crystal & symmetry & system & method & remark & γ$_{surf}$ [J/m^2] \\
\hline
(100) TiTa$_{2}$Si$_{2}$ surface & P4/mbm, #127 & film thickness 6.6 Å & HSE06 hybrid DFT & doubtful: it includes the strain energy of another functional's geometry & 3.15 \\
(100) BaMgSnAs$_{2}$ surface & Cmc2$_{1}$, #36 & film thickness 6.8 Å & PET-OMat-S (machine-learned potential) & - & 0.51 \\